First-principles data

formula; case; method; remark; (0/1+) level's depth below the conduction band minimum [eV]; (1-/0) level's depth below the conduction band minimum [eV]; (0/1+) level relative to the valence band maximum [eV]; (1-/0) level relative to the valence band maximum [eV]
N_O defect in amorphous InGaZnO4; mean across sites; DD-PBE0; "a learned potential made the glass; not checked against measurements, and a related check on crystals missed; a single hole may be bound too weakly"; 1.44; 1.22; 1.99; 2.22